Simulation summary

When Ni at the Σ9 (221)[1-10] symmetric tilt grain boundary in fcc Rh (substituting for Rh, 1.15 solute atoms per nm²) is calculated with LDA + Landauer transport (remark: the same calculation in r2SCAN missed its lab check on pure metals' clean boundaries; what a magnetic solute adds depends strongly on the functional; the functionals differ on the solute's moment; may not be converged; its magnetic state is unsure), the specific resistance of one spin channel alone (spin up) is 0.854 fΩ m² and the specific resistance of one spin channel alone (spin down) is 0.854 fΩ m².
When antipolar orthorhombic (Pbca) ZrO2 with Be on 3.12% of the cation sites and compensating vacancies on 1.56% of the O sites (clamped to the polar phase's (111) plane at -2% biaxial strain, in its own lowest orientation, one quasi-random Zr31BeO63 cell) is calculated with LDA (remark: not checked against measurements), the energy relative to the polar Pca21 film is -29.0 meV per formula unit.
When gaseous Zr(OMe)4(NHMe2) (name: (dimethylamine)tetramethoxozirconium) is calculated with r²SCAN-D4//ωB97X-D3(BJ) (remark: not checked against measurements), the vertical ionization energy is 8.14 eV.
When Se-doped InSb (F-43m, 2.3×10²⁰ cm⁻³, 1.56% of Sb sites substituted) (regular array of uncharged dopant atoms, r2SCAN+rVV10-optimized cell of the undoped host, spin-orbit effects omitted) is calculated with LAK on r²SCAN geometries (remark: not checked against measurements; the sampled k-points may miss some valleys), the Fermi level above the conduction band edge (undoped host with as many electrons in jellium) is 0.762 eV.
When Be on Ga's site next to In on Ga's site in wurtzite GaN (space group P63mc) (charge 0, spin 1/2, about C1 symmetry, nucleus: Ga with 4 N at 1.91 to 1.94 Å, 1.94 Å from the atom with the most spin) is calculated with r²SCAN on HSE06 geometries (remark: the isotropic part lacks core polarization; in a test radical the isotropic part was over 25% off the all-electron value), the isotropic ⁶⁹Ga hyperfine coupling a is -96.3 MHz and the axial ⁶⁹Ga hyperfine coupling b (A∥ = a + 2b) is -0.54 MHz.
When B on Si's site next to Si on N's site in β-Si3N4 (space group P63/m) (on the N site with 3 Si neighbours at a mean 1.73 Å, net spin 0 μB at charge 0 and 1 μB at charge -1) is calculated with HSE06 (remark: the same atoms are lower as another defect; one charge is never the lowest (negative U); such values missed their lab check), the emission width at 0 K (hole capture at charge -1) is 0.45 eV.
When the step Si2H6* + F* → SiH3SiH2* + HF* on Ru(0001) with a preadsorbed F coverage of 11.8 nm⁻² (simulation cell of 1.02 nm² in the surface plane) is calculated with harmonic transition-state theory on RPBE//rev-vdW-DF2 (remark: an adsorbed state may be short-lived; only an estimate, as no saddle converged), the log10 of the backward rate constant in s⁻¹ (300 °C, per site at unit coverages) is -7.7.
When dissociation of adsorbed SiH4 into SiH3* and H* on Si-terminated NbSi2(10-12) bearing 7.8 CH3O per nm² (simulation cell of 1.53 nm² in the surface plane) is calculated with harmonic transition-state theory on r²SCAN+rVV10//rev-vdW-DF2 (remark: the same calculation in rev-vdW-DF2 missed its lab check on clean surfaces' barriers; the surface itself rearranges; the layer rearranges into a higher form than its reference, and a lower one may exist; no saddle was found on the path), the log10 of the backward rate constant in s⁻¹ (300 °C, per site at unit coverages) is 8.4 and the log10 of the reaction probability per collision from the gas (300 °C, if the layer doesn't block it) is -7.0.
When the reaction SiH3CH3* → CH3* + SiH3* on Si-terminated tetragonal MoSi2(112) precovered with 9.7 CO per nm² (1.24 nm² cell) is calculated with harmonic transition-state theory on rev-vdW-DF2 (remark: this method missed its lab check on clean surfaces' barriers; the surface itself rearranges; the layer rearranges into a lower form than its reference; an adsorbed state may be short-lived; the layer has a lower arrangement that the search missed; the barrier may be too high, as the path starts above the reactants' lowest state; counts from the reactant's rearranged layer; the top may be too high, as its layer is in a higher form than the reactant's; may include a further rebuilding of the surface; only an estimate, as no saddle converged), the log10 of the forward rate constant in s⁻¹ (200 °C) is -16.5, the log10 of the forward rate constant in s⁻¹ (300 °C) is -11.6 and the log10 of the forward rate constant in s⁻¹ (400 °C) is -8.1.
When the reactant complex of the gas-phase ligand exchange TaH3I2 + AlH3 → TaH4I + AlH2I (singlet) is calculated with ωB97X-D3(BJ), the Al-I distance (bond that the reaction forms) is 4.03 Å and the Al-I Mayer bond order (bond that the reaction forms) is 0.00.
When an In atom (with a share of the trapped electrons; neighbours O at 2.03, 2.26, 2.27 and 2.37 Å; nearest metal Zn at 2.72 Å; 5.41 Å from the defect) at interstitial H (charge -1; as a hydroxyl; nearest metals Zn at 2.4 Å, Zn at 2.4 Å, Zn at 2.6 Å, Zn at 2.8 Å and In at 2.9 Å) in amorphous ternary oxide containing indium and zinc in a mole ratio of 1 to 5 is calculated with r²SCAN (remark: a learned potential made the glass; it may ionize in a larger cell; metals trap two of the electrons, and in HSE06 such forms are almost never as stable as charge +1), the gain of s electrons in the atom's sphere (relative to the same atom without the defect) is 0.10.
When S on O's site next to a vacancy of Si in α-quartz SiO2 (space group P3221) (charge +1, spin 1/2, about C1 symmetry) is calculated with PBEsol on HSE06 geometries (remark: this charge is never the stable one), the net spin on all the O atoms is 0.46 electrons, the net spin on all the S atoms is 0.52 electrons and the net spin on all the Si atoms is 0.02 electrons.
We ran PBEsol on HSE06 geometries on the W(Hf)–Vac(Hf) pair in monoclinic hafnium oxide (charge -3, spin 1/2, about C1 symmetry, nucleus: Hf with 7 O at 1.92 to 2.32 Å, 3.98 Å from the atom with the most spin) and found that its net spin on the atom (in its Voronoi cell) is 0.003 electrons.
When the point defect Ag(Al) in α-alumina (spin state with total moment 0 μB for defect charge +2 and 1 μB for defect charge +1) is calculated with HSE06 (remark: such energies were too low in their lab check), the vertical emission energy if radiative (electron capture at charge +2) is 6.24 eV and the vertical photoionization energy (hole release from charge +2) is 1.87 eV.
We ran r²SCAN+rVV10 on wurtzite GaN alloyed with Be and Hf at 4.17% and 4.17% of the cation sites, respectively (cell and ions relaxed to zero stress, single Ga44Be2Hf2N48 SQS cell) and found that its mean Bader charge of Ga is 1.66 e, its mean Bader charge of Be is 1.73 e, its mean Bader charge of Hf is 2.34 e and its mean Bader charge of N is -1.69 e.
We ran r²SCAN+rVV10 on the band of the bend of SiH bonded to three Si (2 modes per cell) at the reacting site after the step GeH4(g) → GeH3* + H* (at two neighbouring top atoms (bare Si and bare Si)) on otherwise hydrogen-terminated Si(111) surface (lateral cell size 1.2 nm²) (remark: not checked against measurements; the product may have lower forms) and found that its infrared intensity (per cell, field normal to the surface) is 0.1 km/mol.
We ran r²SCAN + one-dimensional multiphonon theory with HSE06 coupling on the point defect Au(In) in c-indium oxide (In site with O coordination number 6 and average bond distance 2.19 Å, supercell moment 1 μB for charge +1, 0 μB for charge 0, metastable atomic arrangement for charge +1) (remark: one charge is never the lowest (negative U); the host also self-traps holes; depends on where the coupling is taken; such values missed their lab check badly, and real capture can be far faster) and found that its direct multiphonon capture cross-section at 300 K (hole capture at charge 0) is 7.8e-16 cm².
When the transition state of the gas-phase silylation Ir(acac)(cod) + SiH2Cl2 → Ir(SiHCl2)(cod) + Hacac (singlet path, step 2 of 2; Hacac: acetylacetone (enol), acac: acetylacetonate, cod: 1,5-cyclooctadiene) is calculated with ωB97X-D3(BJ), the H-O distance (bond that the reaction forms) is 1.56 Å and the H-O Mayer bond order (bond that the reaction forms) is 0.09.
When Si-N bond breaking by HF2⁻(aq) in SiBN modeled as a SiF3-NHBH2 cluster (3 additional explicit H₂O, etchant at 1 mol L⁻¹, associative reaction path) is calculated with PBE0-D3(BJ)/SMD//B3LYP-D4 (remark: this method missed its lab check; in ωB97M-V/SMD it lies below a neighboring minimum, so is no barrier from that side), the Gibbs energy of the second transition state relative to the separated reactants (H transfer, 25 °C) is 31.7 kJ/mol and the Gibbs energy of the third transition state relative to the separated reactants (Si-O forms and Si-N breaks, 25 °C) is 28.1 kJ/mol.
We ran DD-RSH-CAM on the point defect Si(F) in rhombohedral yttrium oxyfluoride (remark: this charge state isn't settled) and found that its displacement of the Si atom from the lattice site (charge -5) is 0.81 Å.
When an As vacancy near the HfO2/Ga-terminated GaAs(001) interface (d = 7.6 Å from interface 1 on the GaAs side, upper GaAs (001) face with cation termination contacting HfO2, 4×Ga coordination) is calculated with HSE06 (remark: one site in one model; shallow levels aren't counted; the defect moves or rebonds away from this site), the stable charge with the Fermi level at the VBM of GaAs is 1 e and the stable charge with the Fermi level at the CBM of GaAs is -3 e.
When a Ga atom (bonded to 5 O at 1.91 to 2.04 Å) in non-crystalline In–Ga–Zn oxide with [In]:[Ga]:[Zn] = 1:4:1 (sample 5, generated by quenching, no defect introduced) is calculated with r²SCAN (remark: such values missed their lab check; a learned potential made the glass), the quadrupole coupling C_Q of ⁷¹Ga is -11.4 MHz and the field-gradient asymmetry η is 0.87.
We ran r²SCAN+rVV10 on a ferroelectric o-phase (Pca21) HfO2 (001) layer between two grounded Ti-terminated TiB2 (0001) contacts (8 cation planes thick, AlB2-type TiB2 strained to fit the film, abrupt single-domain model, polarization counted from cubic fluorite, at the interface that the polarization points away from) (remark: not checked against measurements) and found that its areal density of contacts from the film's O to the electrode's Ti is 22.9 per nm², its shortest length of contacts from the film's O to the electrode's Ti is 2.05 Å, its mean length of contacts from the film's O to the electrode's Ti is 2.16 Å, its areal density of contacts from the film's Hf to the electrode's Ti is 25.5 per nm², its shortest length of contacts from the film's Hf to the electrode's Ti is 2.99 Å and its mean length of contacts from the film's Hf to the electrode's Ti is 3.43 Å.
When an O atom (bonded to 3 In and 1 Zn at 1.94 to 2.22 Å) in amorphous ternary oxide containing indium and zinc in a mole ratio of 2 to 1 (sample 4, generated by quenching, no defect introduced) is calculated with r²SCAN (remark: such values missed their lab check; a learned potential made the glass), the quadrupole coupling C_Q of ¹⁷O is -2.66 MHz and the field-gradient asymmetry η is 0.03.
When the band of the Pt-C stretch of CH3 bonded to Pt (2 modes per cell) at the reacting site after the step Pt(MeCp)Me3 → C9H15Pt* + H* (Pt(MeCp)Me3 dissociates at a C-H bond of the ring's methyl) on O/Ir(111) at θ = 1/4 ML, fcc hollow sites, (2×2) (lateral cell size 1.0 nm²) is calculated with r²SCAN+rVV10 (remark: such values missed their lab check in r2SCAN+rVV10; the product may have lower forms), the harmonic wavenumber (intensity-weighted mean) is 576 cm-1 and the harmonic wavenumber with D in place of H is 529 cm-1.
We ran r²SCAN on Li_i at the Ga core of the perfect 60° dislocation in gallium arsenide (space group F-43m, No. 216) (Burgers vector 1/2⟨110⟩, line along ⟨110⟩, glide plane (111), core structure: glide set, with a 5/7 ring and a single period, one defect per 16.0 Å of line) and found that its distance from Li to its nearest atom (in the bulk, charge +1) is 2.50 Å and its Löwdin charge of Li (in the bulk, charge +1) is 0.76 e.
When interstitial Cu at the Σ5 (210)[001] symmetric tilt grain boundary in rock-salt TiN (one impurity atom per 0.80 nm²) is calculated with GGA-PBEsol (remark: not checked against measurements), the segregation energy from an interstitial site in bulk TiN (negative if bound) (most stable site) is -6.97 eV.
We ran r²SCAN+rVV10 on initially bare ZrO2(-111) (monoclinic phase) + 10.5 HBr/nm² adsorbed (lateral cell area of 1.33 nm²) (remark: a rebuilt layer, which a real surface needn't reach) and found that its number of broken back bonds in the cell is 6.
We ran r²SCAN+rVV10 on a single-layer NbOI2 sheet with the NbOI2-type lattice (at +4% strain along the halogen-bridged axis with the other axis held, uniform polarization reversal at fixed lattice, s is the path length over all atoms) (remark: not checked against measurements) and found that its polar displacement of the metals along the metal-oxygen chain axis at s = 0.04 Å is 0.09 Å, its polar displacement of the metals along the metal-oxygen chain axis at s = 0.07 Å is 0.07 Å, its polar displacement of the metals along the metal-oxygen chain axis at s = 0.11 Å is 0.05 Å, its polar displacement of the metals along the metal-oxygen chain axis at s = 0.16 Å is 0.02 Å and its polar displacement of the metals along the metal-oxygen chain axis at s = 0.2 Å is 0.00 Å.
We ran r²SCAN on cleavage on the (10-10) plane of GaP (space group P63mc) (wurtzite structure, cut between atomic planes 2.22 Å apart, with Ga and P outermost on both sides) (remark: on a k-mesh that may miss the band edges) and found that its theoretical band gap (at a rigid opening of 0.15 Å) is 1.66 eV, its theoretical band gap (at a rigid opening of 0.3 Å) is 1.57 eV, its theoretical band gap (at a rigid opening of 0.45 Å) is 1.45 eV, its theoretical band gap (at a rigid opening of 0.55 Å) is 1.35 eV, its theoretical band gap (at a rigid opening of 0.6 Å) is 1.30 eV and its theoretical band gap (at a rigid opening of 0.8 Å) is 1.10 eV.
We ran RPBE on r²SCAN geometries on vanadium diffusion by exchange with a vacancy in iridium oxide (space group P42/mnm, No. 136) (on the Ir sublattice, in a pair with one Ir vacancy) (remark: not checked against measurements) and found that its solute-vacancy binding energy (positive if they attract) is 0.95 eV.
We ran r²SCAN+rVV10 on Sc,W:Hf0.5Zr0.5O2, orthorhombic Pbcn, 6.25% Sc + 3.12% W on cation sites (cell and ions relaxed to zero stress, single Zr15Hf14Sc2WO64 SQS cell) (remark: not checked against measurements) and found that its shortest edge of the pseudocubic cell is 4.939 Å, its middle edge of the pseudocubic cell is 5.199 Å and its longest edge of the pseudocubic cell is 5.687 Å.